First-principles data

With r2SCAN + defect scattering theory, we obtain for W substituting for Cu (WCu) in intermetallic CuAl [C2/m, no. 12] (copper site, Wyckoff 2a, monoclinic angle β = 125°) (remark: not checked against measurements) a Tr(Δρ0)/(3c) (c → 0) of 33.9 μΩ cm per at.%, a dρ_0,a/dc (c → 0) of 42.9 μΩ cm per at.%, a b-axis residual resistivity per atomic percent in the dilute limit of 26.9 μΩ cm per at.% and a specific residual resistivity along the c axis (dilute limit) of 31.1 μΩ cm per at.%.
Calculations on an H atom (of a hydroxyl; nearest O at 0.979 and 2.11 Å; its O has Zn at 2.04 Å (which has 4 O), Zn at 2.08 Å (4 O), Ga at 2.17 Å (3 O)) at interstitial H (charge -1; as a hydroxyl; nearest metals Zn at 2.4 Å, Zn at 2.5 Å, Ga at 2.5 Å, Zn at 2.9 Å and Zn at 3.1 Å) in amorphous InGaZnO4 (cooled at 270 K/ps) with LAK on r2SCAN geometries (remark: such values missed their lab check, which had only other elements; a learned potential made the glass; metals trap two of the electrons, and in HSE06 such forms are almost never as stable as charge +1) yield a C_Q(²H) of 0.254 MHz and an electric field gradient asymmetry parameter of 0.06.
Calculations on oxygen vacancy with 2 incorporated fluorine atoms near the interface of amorphous Al2O3 on amorphous InGaZnO4 (in the amorphous InGaZnO4, 0.7 Å away from interface 2) with r2SCAN (remark: one site in one model; shallow levels aren't counted) yield a thermodynamically stable charge state with EF at the valence band maximum of amorphous InGaZnO4 of 2 e and a stable charge state with the Fermi level at the conduction band minimum of a-InGaZnO4 of 0.00 e.
With G0W0 from r2SCAN + r2SCAN relaxation energies, we obtain for Ti in an interstitial position (Ti_i) in zinc-blende aluminum phosphide (remark: a lower state may be missing; less sure for a partly filled d or f shell; a charge may not be stable; an unsure finite-size correction; not converged with the cell's size; not checked against measurements) a trap level Et − Ev (+4/+3) of 0.30 eV.
With rev-vdW-DF2, we obtain for adsorbed cyclo-CH2CH2CH2CH2CH2CH on the (211) surface of iridium a shortest C-Ir distance (adsorbate C, surface Ir) of 2.10 angstrom, a shortest H-Ir distance (adsorbate H, surface Ir) of 1.80 angstrom, a length of the C–H bond in the adsorbed state of 1.23 angstrom and a longest carbon-carbon bond length in the adsorbate of 1.54 angstrom.
With RPBE//rev-vdW-DF2, we obtain for the AlHF2/Ru(0001) adsorption system (remark: the same calculation in rev-vdW-DF2 missed its lab check on binding energies) a harmonic-oscillator adsorption free energy at 10 Pa, 200 °C of -0.52 eV, a harmonic-oscillator adsorption free energy at 10 Pa, 300 °C of -0.27 eV and a harmonic-oscillator adsorption free energy at 10 Pa, 400 °C of -0.03 eV.
With transition-state theory on r2SCAN+rVV10, we obtain for the reaction O-H* + MoOF4 → O-MoOF3* + HF at a full inhibitor layer of acetylacetone (enol) (bound by Hacac + OH* → C5H7O2* + H2O; 3.6 per nm²), less one molecule per cell, on amorphous Al2O3 with 7.2×10¹⁴ OH/cm² (1.11 nm² supercell, gas pressure 10 Pa) (remark: not checked against measurements; from a constrained structure, not a true saddle; one patch of a glass that a learned potential made; the slab has a lower form; the top may be a constrained point on the way into the layer; with estimated vibrations) an Arrhenius activation energy of the reaction from the adsorbed state at 400 °C of 0.77 eV, a lg(A/s⁻¹) for the forward reaction of the adsorbed reactant, T = 400 °C of 13.2, a log10 of the first-order rate constant for reaction of the adsorbed species, in s⁻¹, at 400 °C of 7.5, a log10 kr (reverse reaction, kr in s⁻¹) at 400 °C of 5.1 and a log10 of the reactive sticking probability at 400 °C of -1.5.
With HSE06 on r2SCAN geometries, we obtain for germanium [Fd-3m, no. 227] ([11-2] shear on (111) at fixed hydrostatic p = 8 GPa, other σij relaxed, σ and ε taken with respect to the unsheared state at p) (remark: on a coarse k-mesh that may miss the band edges) a bandgap at the r2SCAN peak stress of 0.00 eV.